Calculated properties

gas-phase dissociation Hf(OiPr)4 → Hf(OiPr)3 + OiPr by PBE0-D3(BJ)//ωB97X-D3(BJ) (remark: not checked against measurements) → dissociation energy at 0 K 5.01 eV
the gas-phase dissociation Sn(SiMe3)Cl3 → SnCl3 + SiMe3 by PBE0-D3(BJ)//ωB97X-D3(BJ) (remark: not checked against measurements) → dissociation energy at 0 K 3.05 eV